Simulation summary

r2SCAN+rVV10 predicts that the reaction [C6H6N]* + HfCl4 → Cl* + [C6H6N]HfCl3 at a full inhibitor layer of aniline (bound by aniline + OH* → C6H6N* + H2O; 4.6 per nm²) on hydroxylated monoclinic HfO₂(-111) slab with a terminal OH density of 2.3 nm⁻² and a bridging OH density of 2.3 nm⁻² (1.31 nm² periodic slab model) (remark: an unconfirmed saddle) has a smaller reactive Hf-N separation at the transition state of 2.23 Å, a TS Hf···N distance, longer reacting contact of 3.46 Å, a smaller reactive Cl-Hf separation at the transition state of 2.93 Å and a TS Cl···Hf distance, longer reacting contact of 3.57 Å.